Simulation summary

formula, symmetry, functional, G_VRH [GPa], Young's modulus (Voigt–Reuss–Hill average) [GPa], Voigt-Reuss-Hill Poisson ratio ν_VRH
AuAsS₂, "Pm, No. 6", BEEF-vdW, 8.09, 20.29, 0.254